* monoclinic Ga$_{2}$O$_{3}$, point defect Sr$_{Ga}$, charge +2, spin 3/2, on the Ga site with 6 O at a mean 2.00 Å, about Cs symmetry, nucleus: O with 2 Ga at 1.88 to 2.04 Å and 1 Sr at 2.39 Å, with the most spin, mean of 2 alike: HSE06 (remark: a lower, rearranged state exists; a state with opposed spins is lower; the ground state is unsure) ¹⁷O isotropic hyperfine coupling constant -31.3 MHz, A$_{dip}$(¹⁷O) (A∥ = A$_{iso}$ + 2A_dip) -30.1 MHz, oxygen-17 quadrupole coupling constant (QCC) -9.06 MHz, η 0.87, Voronoi spin population of the atom 0.585 electrons, PAW-sphere s spin population of the atom 0.016 electrons
* baddeleyite (ZrO$_{2}$), (Sc$_{Zr}$ + Sc$_{Zr}$) complex, charge -1, spin 1/2, about C1 symmetry, nucleus: O with 3 Zr at 2.05 to 2.20 Å, 2.72 Å from the atom with the most spin: HSE06 (remark: this charge is never the stable one) ¹⁷O isotropic hyperfine coupling constant -10.1 MHz, A$_{dip}$(¹⁷O) (A∥ = A$_{iso}$ + 2A_dip) -8.14 MHz, oxygen-17 quadrupole coupling constant (QCC) -1.31 MHz, η 0.86, Voronoi spin population of the atom 0.045 electrons, PAW-sphere s spin population of the atom 0.002 electrons
* tetragonal SrTiO3 [I4/mcm], Mo on Ti's site, charge +1, spin 1/2, about C1 symmetry, nucleus: O with 1 Mo at 1.89 Å, 1 Ti at 2.10 Å and 2 Sr at 2.72 to 2.73 Å, 1.89 Å from the atom with the most spin: HSE06 (remark: some of the distortion may be the host's own) ¹⁷O isotropic hyperfine coupling constant 2.74 MHz, A$_{dip}$(¹⁷O) (A∥ = A$_{iso}$ + 2A_dip) -1.46 MHz, oxygen-17 quadrupole coupling constant (QCC) -0.54 MHz, η 0.38, Voronoi spin population of the atom -0.014 electrons, PAW-sphere s spin population of the atom -0.001 electrons
* cassiterite (SnO$_{2}$), point defect Sc$_{Sn}$, charge +1, spin 1, about C2v symmetry, nucleus: O with 2 Sn at 2.06 Å and 1 Sc at 2.08 Å, 2.9 Å from the atom with the most spin, mean of 2 alike: HSE06 ¹⁷O isotropic hyperfine coupling constant -3.94 MHz, A$_{dip}$(¹⁷O) (A∥ = A$_{iso}$ + 2A_dip) -2.75 MHz, oxygen-17 quadrupole coupling constant (QCC) 4.90 MHz, η 0.60, Voronoi spin population of the atom 0.043 electrons, PAW-sphere s spin population of the atom 0.001 electrons
* α-quartz SiO2 [P3221], S on O's site next to interstitial O, charge +1, spin 1/2, about C1 symmetry, nucleus: O with 2 Si at 1.61 to 1.62 Å, 3.2 Å from the atom with the most spin: DD-PBE0 on HSE06 geometries ¹⁷O isotropic hyperfine coupling constant -7.43 MHz, A$_{dip}$(¹⁷O) (A∥ = A$_{iso}$ + 2A_dip) -1.85 MHz, oxygen-17 quadrupole coupling constant (QCC) -5.44 MHz, Voronoi spin population of the atom 0.014 electrons
* monoclinic HfO$_{2}$ [P2$_{1}$/c, monoclinic], (C$_{O}$ + W$_{Hf}$) complex, charge -1, spin 1/2, on the O site with 4 Hf at a mean 2.20 Å, about C1 symmetry, nucleus: O with 1 W at 2.00 Å and 2 Hf at 2.05 to 2.12 Å, 2.0 Å from the atom with the most spin: r2SCAN on HSE06 geometries (remark: in a test radical the isotropic part was over 25% off the all-electron value) ¹⁷O isotropic hyperfine coupling constant -2.21 MHz, A$_{dip}$(¹⁷O) (A∥ = A$_{iso}$ + 2A_dip) -5.42 MHz
* sapphire (Al$_{2}$O$_{3}$), (Mg$_{Al}$ + Mg$_{Al}$) complex, charge 0, spin 1, about Ci symmetry, nucleus: O with 3 Al at 1.82 to 1.94 Å and 1 Mg at 1.94 Å, 2.86 Å from the atom with the most spin, mean of 2 alike: r2SCAN on HSE06 geometries (remark: in a test radical the isotropic part was over 25% off the all-electron value) ¹⁷O isotropic hyperfine coupling constant -1.89 MHz, A$_{dip}$(¹⁷O) (A∥ = A$_{iso}$ + 2A_dip) -3.12 MHz
* anatase TiO2 [I41/amd], Ni on Ti's site, charge +2, spin 1, about C2 symmetry, nucleus: O with 3 Ti at 1.91 to 2.00 Å, 2.72 Å from the atom with the most spin, mean of 2 alike: DD-PBE0 on HSE06 geometries (remark: a lower, rearranged state exists) ¹⁷O isotropic hyperfine coupling constant -3.65 MHz, A$_{dip}$(¹⁷O) (A∥ = A$_{iso}$ + 2A_dip) -3.60 MHz, oxygen-17 quadrupole coupling constant (QCC) -1.14 MHz, Voronoi spin population of the atom 0.041 electrons
* bixbyite In$_{2}$O$_{3}$ [Ia-3, cubic], point defect Se$_{O}$, charge +1, spin 1/2, about C1 symmetry, nucleus: O with 4 In at 2.13 to 2.27 Å, 3.19 Å from the atom with the most spin: HSE06 (remark: this charge is never the stable one) ¹⁷O isotropic hyperfine coupling constant -23.6 MHz, A$_{dip}$(¹⁷O) (A∥ = A$_{iso}$ + 2A_dip) -8.85 MHz, oxygen-17 quadrupole coupling constant (QCC) -2.15 MHz, η 0.55, Voronoi spin population of the atom 0.054 electrons, PAW-sphere s spin population of the atom 0.003 electrons
* hexagonal La2O3 [P-3m1], F on O's site next to Ge on La's site, charge +1, spin 1/2, on the O site with 6 La at a mean 2.73 Å, about Cs symmetry, nucleus: O with 1 Ge at 1.93 Å and 3 La at 2.50 to 2.58 Å, 1.93 Å from the atom with the most spin: HSE06 (remark: this charge is never the stable one) ¹⁷O isotropic hyperfine coupling constant -103 MHz, A$_{dip}$(¹⁷O) (A∥ = A$_{iso}$ + 2A_dip) -20.2 MHz, oxygen-17 quadrupole coupling constant (QCC) -4.59 MHz, η 0.07, Voronoi spin population of the atom 0.139 electrons, PAW-sphere s spin population of the atom 0.012 electrons
* MgO [Fm-3m], Na on Mg's site next to a vacancy of O, charge 0, spin 1/2, about C4v symmetry, nucleus: O with 6 Mg at 2.09 to 2.11 Å, 6.33 Å from the atom with the most spin, mean of 4 alike: DD-PBE0 on HSE06 geometries ¹⁷O isotropic hyperfine coupling constant -1.07 MHz, A$_{dip}$(¹⁷O) (A∥ = A$_{iso}$ + 2A_dip) -0.12 MHz, oxygen-17 quadrupole coupling constant (QCC) 0.09 MHz, Voronoi spin population of the atom 0.001 electrons
* HfZrO4 [Pc], W on Hf's site next to interstitial H, polar orthorhombic phase, Hf and Zr in alternate (001) planes, charge -2, spin 1/2, about C1 symmetry, nucleus: O with 2 Zr at 2.11 to 2.26 Å, 1 Hf at 2.27 Å and 1 W at 2.29 Å, 2.29 Å from the atom with the most spin: r2SCAN on HSE06 geometries (remark: in a test radical the isotropic part was over 25% off the all-electron value) ¹⁷O isotropic hyperfine coupling constant -10.6 MHz, A$_{dip}$(¹⁷O) (A∥ = A$_{iso}$ + 2A_dip) -2.67 MHz
* tetragonal GeO$_{2}$, (Ga$_{Ge}$ + Si$_{Ge}$) complex, charge +1, spin 1, about Cs symmetry, nucleus: O with 2 Ge at 1.86 to 1.87 Å and 1 Ga at 1.93 Å, 2.7 Å from the atom with the most spin, mean of 2 alike: r2SCAN on HSE06 geometries (remark: in a test radical the isotropic part was over 25% off the all-electron value) ¹⁷O isotropic hyperfine coupling constant -1.43 MHz, A$_{dip}$(¹⁷O) (A∥ = A$_{iso}$ + 2A_dip) -2.91 MHz
* cubic diamond (C), (Mg$_{C}$ + O$_{C}$) complex, charge -1, spin 1/2, about Cs symmetry, nucleus: O with 2 C at 1.42 Å and 1 Mg at 1.75 Å, part of the defect, 2.06 Å from the atom with the most spin: PBEsol on HSE06 geometries ¹⁷O isotropic hyperfine coupling constant -197 MHz, A$_{dip}$(¹⁷O) (A∥ = A$_{iso}$ + 2A_dip) -11.5 MHz, oxygen-17 quadrupole coupling constant (QCC) -11.9 MHz, Voronoi spin population of the atom 0.088 electrons